Compound & Space group & Case & Method & Remark & Isotropic hyperfine interaction with the ²⁹Si nucleus [MHz] & ²⁹Si dipolar hyperfine coupling T (A∥ = a$_{iso}$ + 2T) [MHz] \\
\hline
hafnon (HfO$_4$Si) & - & vanadium-for-Hf substitution, charge -2, spin 3/2, about C2v symmetry, nucleus: Si with 4 O at 1.61 to 1.63 Å, 2.73 Å from the atom with the most spin & HSE06 & the isotropic part lacks core polarization & -1.59 & -0.69 \\
4H-CSi & P6$_3$mc & Ru-for-Si substitution, 4H polytype, charge +1, spin 1/2, on the hexagonal site of Si, about C1 symmetry, nucleus: Si with 4 C at 1.87 to 1.92 Å, 3.1 Å from the atom with the most spin & HSE06 & sensitive to the k-mesh; the isotropic part lacks core polarization & -31.4 & -4.00 \\
diamond cubic Si & Fd-3m & Pt on Si's site next to Sb on Si's site, charge 0, spin 1/2, about Cs symmetry, nucleus: Si with 4 Si at 2.35 to 2.37 Å, 5.94 Å from the atom with the most spin, mean of 2 alike & HSE06 & the isotropic part lacks core polarization & -20.7 & -2.61 \\
quartz (O$_2$Si) & P3$_2$21 & Al-for-Si substitution next to a Zr-for-Si substitution, charge 0, spin 1/2, about C1 symmetry, nucleus: Si with 4 O at 1.60 to 1.62 Å, 4.78 Å from the atom with the most spin & PBEsol on HSE06 geometries & HSE06, which gave the structure, may spread the hole too far; the isotropic part lacks core polarization & 1.13 & -0.12 \\